Computed values

Cr/1T-SnS2 monolayer (single adatom) was studied in rev-vdW-DF2 (remark: the same calculation in r2SCAN+rVV10 missed its lab check on metal adatoms; a closer site of lower spin may have been missed; the program warned about an electronic state), where its adatom adsorption energy, E_ads = E(slab+atom) − E(slab) − E(atom) equals -3.647 eV.
A Ga atom (bonded to 4 O; 3.82 Å from the defect) at an O vacancy (charge 0; the missing O was bonded to 3 Ga; nearest metals Ga at 1.5 Å, Ga at 1.5 Å, Ga at 3.4 Å, Ga at 3.7 Å and Ga at 3.7 Å) in amorphous In-Ga-O with In:Ga = 1:5 was studied in LAK on r2SCAN geometries (remark: such values missed their lab check; a learned potential made the glass; includes a lasting rearrangement of the glass), where its ⁷¹Ga QCC (C_Q) equals 23.1 MHz.
Within PBEsol ΔSCF on r2SCAN+rVV10 geometries, a surface Si atom (bonded to 2 Si and 4 Ti, and to P of the adsorbate; 0.1 Å below the adsorbate-free surface's top heavy atom; one of 2 alike) beside reacted PCl3 (split into P (on Si and Ti) and 3 × Cl (on Ti)) on bare (001) surface of C54-TiSi2 (coverage 0.64 per nm²) (remark: its lab check passed, but had no case like this; the thin slab distorts; the surface is metastable, as it has a lower form; other products may be lower) is found to have a Si 2p3/2 core-level binding energy relative to EF (calibrated against one experimental peak) of 99.51 eV and a Si 2p3/2 chemical shift referenced to the substrate's own Si 2p3/2 line of 0.35 eV.
NF3 adsorbed on bare MgO(100) (coverage 0.71 per nm², intact) was studied in ωB97M-V//r2SCAN+rVV10 (remark: not checked against measurements; at best metastable, as a reacted form is lower in r2SCAN+rVV10), where its adsorption energy E_ads (negative = exothermic) equals -0.31 eV.
Within r2SCAN ΔSCF on r2SCAN+rVV10 geometries, an N atom (in C16H41HfN4; bonded to H, 2 C and Hf) of reacted Hf(NEt2)4 (turned into C16H41HfN4 (with H from the slab, on O)) on Si(100)-(2×1), with one OH and one H on each dimer, and every OH on the same side of the row (coverage 0.42 per nm²) (remark: its lab check passed, but had no case like this; the surface is metastable, as it has a lower form; other products may be lower) is found to have a N 1s binding energy (referenced to the vacuum level of the adsorbate-free surface, calibrated to one measured line) of 404.12 eV.
Ge(110), with one H on each top Ge atom, after replacing 4.4 H per nm² by Cl (1.36 nm² cell) was studied in r2SCAN+rVV10, where its broken back-bond count per simulation cell equals 0.
An O atom (bonded to 3 In at 2.10 to 2.23 Å) in amorphous In-Ga-Zn oxide (In:Ga:Zn = 2:1:3) (defect-free, quenched sample 3) was studied in r2SCAN (remark: such values missed their lab check; a learned potential made the glass), where its ¹⁷O quadrupole coupling C_Q (eQV_zz/h) equals 2.31 MHz and its quadrupolar asymmetry parameter ηQ equals 0.70.
Within binary-encounter-Bethe (BEB) theory on G0W0 levels//ωB97X-D3(BJ), gaseous ZnMeCl (name: chloro(methyl)zinc) (remark: not checked against measurements) is found to have a total electron-impact ionization cross section Q_ion(12 eV) of 0.225 Å², a total electron-impact ionization cross section Q_ion(15 eV) of 1.36 Å², a total electron-impact ionization cross section Q_ion(20 eV) of 3.48 Å², a total electron-impact ionization cross section Q_ion(30 eV) of 6.48 Å², a total electron-impact ionization cross section Q_ion(50 eV) of 8.96 Å² and a total electron-impact ionization cross section Q_ion(70 eV) of 9.53 Å².
Within HSE06, a defect pair of substitutional calcium on the aluminum site and hydrogen in an interstitial position in wurtzite aluminum nitride in P63mc (net spin 1 μB at charge +1 and 0 μB at charge 0) (remark: such values missed their lab check) is found to have a lattice relaxation energy in charge state +1, starting from the relaxed structure of charge state 0 of 0.68 eV, a Huang-Rhys parameter for charge state +1, from the relaxed geometry of charge state 0 of 12, an effective phonon frequency ħΩ for charge state +1 in the +1/0 configuration coordinate diagram of 47 meV, a lattice relaxation energy in charge state 0, starting from the relaxed structure of charge state +1 of 0.84 eV, a Huang-Rhys parameter for charge state 0, from the relaxed geometry of charge state +1 of 14 and an effective phonon frequency ħΩ for charge state 0 in the +1/0 configuration coordinate diagram of 51 meV.
Within r2SCAN on HSE06 geometries, substitutional aluminum on the yttrium site in bixbyite yttria (charge -1, spin 1/2, on the Y site with 6 O at a mean 2.28 Å, about C1 symmetry, nucleus: Y with 6 O at 2.22 to 2.47 Å, 3.77 Å from the atom with the most spin) (remark: hardly checked against measurements for such a metal; the orbital term is left out, and may be large; the isotropic part lacks core polarization) is found to have a ⁸⁹Y isotropic hyperfine coupling constant of -46.9 MHz and an anisotropic ⁸⁹Y hyperfine parameter b (A∥ = a + 2b) of -4.57 MHz.
the reaction Co(iPr-amd)2* → Co(iPr-amd)* + iPr-amd* on Co/Si-terminated CoSi(100) precovered with 1.9 N(CH3)2 per nm² (1.56 nm² cell, iPr-amd: N,N'-diisopropylacetamidinate) was studied in optB88-vdW//rev-vdW-DF2 (remark: the same calculation in rev-vdW-DF2 missed its lab check on clean surfaces' barriers; the barrier may be far too high, as the path may not begin at the reactant's lowest pose; the surface itself rearranges; the layer rearranges into a higher form than its reference, and a lower one may exist; only an estimate, as no saddle converged), where its TS energy vs. gas-phase reactant equals -0.91 eV.
CH2CH at Al-terminated ZrAl3(110) (D0₂₃ phase) was studied in rev-vdW-DF2, where its net QTAIM charge on the adsorbate equals -1.09 e, its Δφ on adsorption at 1.47 nm² per adsorbate equals -0.16 eV and its highest harmonic vibrational frequency of the adsorbate equals 3081 cm^-1.